Crystal  Space group  Case  Theory  Calculated band gap [eV]  experimental value
ordered Ga0.5Al0.5Sb  P3m1  -  GW (G0W0 from PBE)  0.93  -
Sb2SnTe4  -  two-dimensional crystal  HSE06@PBE  0.72  -
InN  P63/mmc  -  PBE0  1.10  InN (phase not stated): band gap = 0.7 eV (approximate, revised value)
C2SiTa  R3m  uniaxial strain ε = -2.4% along [1-100]  LDA  0.00  -
A-type La2O3  -  +0.75% isotropic strain within the (10-10) plane  HSE06@PBE  5.71  unstrained La2O3 (P-3m1): band gap = 6.0 eV (approximate)
AsGeSe  -  two-dimensional crystal  PBEsol  1.73  -
ordered Ge0.3Si0.7  Cm  uniaxial strain ε = -1.6% along [010]  HSE06@PBE  0.84  Ge0.3Si0.7 (alloy, amorphous): optical gap = 1.55 eV (film, hydrogenated (a-Si1-xGex:H), glow discharge)
InSe  -  two-dimensional crystal  PBE+D3(BJ)+SOC  1.34  -
ScVSi2  Pmn21  +2% biaxial strain in the (001) plane  rSCAN  0.00  -
Sc3PbC  Pm-3m  +1.5% biaxial strain in the (001) plane, other dimensions held  optB88-vdW  0.00  -
InSbSe2Te  R3m  cell parameters taken from BiSbSe2Te  HSEsol  0.75  -
As2CaMg2  P-3m1  -  HSE06@PBE  1.94  -
L12 Fe3Pd  -  -  PBEsol  0.00  -
ordered Sn0.0625Ge0.0625Si0.875  P-42m  -  r2SCAN  0.50  -
HfN6Ti2V3  C2/m  uniaxial strain ε = -2% along [001]  PBEsol  0.00  -
CdHgS4Zn2  Cm  at 1.5 GPa  PBE0@PBE  2.60  -